Simulation summary

In₂Ga₃As₂Sb₃ (R3m) / HSE06 / formation energy per atom -0.26 eV atom⁻¹
RaSr₂Se₃ (P-3m1), -1% biaxial strain in the (11-20) plane / PBEsol / calculated minimum direct energy gap 2.293 eV
Ta₂NbWCu₂ (Cmmm), on the lattice of Ta2NbWRu2 / optPBE-vdW / density of states N(E) averaged over approximately EF ± 0.2 eV 0.617 states/eV per atom
Y₃AlN (Pm-3m) / HSE06 (remark: without LO-TO splitting) / highest-frequency Γ mode without LO–TO splitting 427 cm^-1
Sn₅S₂Se₂Te (R3m) / r2SCAN / minimum optical phonon frequency ω_min at the Γ point (imaginary modes negative) 29.80 cm^-1
Al₂PSb (P-4m2) / PBEsol / mean atomic volume 24.5 A^3/atom
SrPd2SnP (I4mm) / r2SCAN-L / mean atomic volume 20.9 A^3/atom
Sc3In3HfSe8 (R-3m) / r2SCAN / formation energy per atom -1.42 eV atom⁻¹
CaWO₃ (R-3c) / HSE06 / calculated band gap 0.00 eV
CaLa (P-3m1) / r2SCAN / mean atomic volume 40.8 A^3/atom
RuPt₂Ag (P4/mmm) / PET-OMAD-S (machine-learned potential) / formation energy per atom 0.04 eV atom⁻¹
LaZn2Ga3 (P6/mmm) / MACE-MPA-0 (machine-learned potential) / mean atomic volume 19.4 A^3/atom
Rb₂SnMg₂Te₄ (C2/m) / PET-OMAD-S (machine-learned potential) / mean atomic volume 35.0 A^3/atom
Zr₂AuGa (Pmm2) / PET-OMat-S (machine-learned potential) (remark: without LO-TO splitting) / highest-frequency Γ mode without LO–TO splitting 205 cm^-1
BaBi2S4 (R-3m) / rVV10 / minimum optical phonon frequency ω_min at the Γ point (imaginary modes negative) 27.01 cm^-1
L12 Mg₃In (Pm-3m) / SG4 / minimum optical phonon frequency ω_min at the Γ point (imaginary modes negative) 129.9 cm^-1
InGaAlBP₄ (I-4) / r2SCAN / direction-averaged optical dielectric constant 9.495 / zero-frequency electronic refractive index (directional average) 3.081
Ta2W3Mo4 (P-3m1) / PBEsol / formation energy per atom -0.12 eV atom⁻¹
InGaAl₂N₄ (Amm2), -1.5% biaxial strain in the (001) plane, other dimensions held / LDA / calculated band gap 1.84 eV
Zn₂GeSiP₄ (I-42m) / optB88-vdW / calculated band gap 0.41 eV
PdNiSi₂ (Pmn2₁) / MACE-MPA-0 (machine-learned potential) / mean atomic volume 13.5 A^3/atom
chalcopyrite ZnSnN2 (I-42d), +1% biaxial strain in the (001) plane / PBEsol / mean atomic volume 13.5 A^3/atom
K2BaSnI6 (R3), -1.6% uniaxial strain along [11-20] / r2SCAN / mean atomic volume 49.1 A^3/atom
Au3Ga3SSe5 (Cm) / r2SCAN+D3(BJ) / density of states N(E) averaged over approximately EF ± 0.4 eV 0.275 states/eV per atom
Mg₃Al₃Sb₃SO₂ (Cm) / r2SCAN-L (remark: doubtful: the cell's symmetry or starting geometry may have kept it from a lower structure) / density of states N(E) averaged over approximately EF ± 0.4 eV 0.084 states/eV per atom
RaAg₂Cl₆ (Immm) / HSE06 (remark: doubtful: it relaxed to a cell whose proportions differ from the given one's by over 8%) / mean atomic volume 28.4 A^3/atom
In₇P₃As₃Sb (R3m) / r2SCAN / formation energy per atom -0.34 eV atom⁻¹
Pb₅Se₄Te (C2/m), +1.5% uniaxial strain along [001] / HSE06 / mean atomic volume 30.5 A^3/atom
In₂Al₂P₃As (P-4m2), +3% uniaxial strain along [110], other dimensions held / r2SCAN (remark: without LO-TO splitting) / highest-frequency Γ mode without LO–TO splitting 406 cm^-1
Pd₂Ni (I4/mmm), +1% uniaxial strain along [001] / r2SCAN / mean atomic volume 13.7 A^3/atom
KAgF₂ (P6₃/mmc) / r2SCAN+D4 / average electron effective mass 0.57 mₑ
GaB₂P₃ (P3m1), -0.8% biaxial strain in the (0001) plane / PBEsol (remark: doubtful: the k-mesh, or the interpolation on it, may be too coarse) / half-trace of the in-plane stress tensor (compression negative) -1.439 GPa